Calculated properties

crystal & space group & method & workfunction [eV] \\
\hline
Hf$_2$TaC$_2$N(01$\bar{1}$2) surface & P$\bar{3}$m1 & DFT-r2SCAN & 2.84 \\